With r²SCAN, we obtain for KAlO2 in Pna21 a theoretical Eg of 4.7 eV. Calculations on SnHfSe3Te in P3m1 with HSE06+D3(BJ) yield a theoretical Eg of 0.0 eV. With AM05, we obtain for beta-SrHN a theoretical Eg of 1.9 eV. Calculations on ordered In0.6Al0.4P0.2Sb0.8 in R3m with r2SCAN+SOC yield a theoretical Eg of 0.0 eV. In the lab, Mg0.5Zn0.5O (alloy) shows a band gap of 4.5 eV (film, metastable solid solution). Calculations on ordered Mg0.5Zn0.5O in R3m (P = 2.5 GPa) with DD-RSH-CAM yield a theoretical Eg of 5.1 eV. With DD-r2SCANH, we obtain for NaGeCl3 in R3c (+1.5% biaxial strain in the (0001) plane) a theoretical Eg of 6.6 eV. Calculations on Sn2InAg in P4/mmm with HSE06 yield a theoretical Eg of 0.0 eV. With r2SCAN+D3(BJ)-ATM, we obtain for Cd5In2S8 in I-4m2 a theoretical Eg of 1.6 eV. With r²SCAN, we obtain for Ga2Au2Ba in I4/mmm (under uniaxial strain of +2.25% in the [001] direction, other dimensions fixed) a theoretical Eg of 0.0 eV. In experiments on unstrained MgSe (zinc blende, F-43m), the band gap is 4.05 eV (300 K). With r²SCAN, we obtain for rock salt magnesium selenide ([001] axis strained uniaxially by +2.4%) a theoretical Eg of 2.3 eV. Calculations on AuCaAs in P-6m2 ([1-100] axis strained uniaxially by +3%) with HSE06 yield a theoretical Eg of 0.0 eV. With HSE06, we obtain for InLu3Mg2 in P-3m1 a theoretical Eg of 0.0 eV. When InGaZnO4 (R-3m) is measured, the band gap is 3.5 eV (single crystal). With DSH, we obtain for IGZO in R3m a theoretical Eg of 4.3 eV. With HSE06, we obtain for Al3GaN3As in P3m1 a theoretical Eg of 0.0 eV. With r²SCAN, we obtain for Au3In in Pmmn (+0.75% biaxial strain in the (001) plane) a theoretical Eg of 0.0 eV. Calculations on AlNiCuMg in F-43m with HSE06 yield a theoretical Eg of 0.0 eV.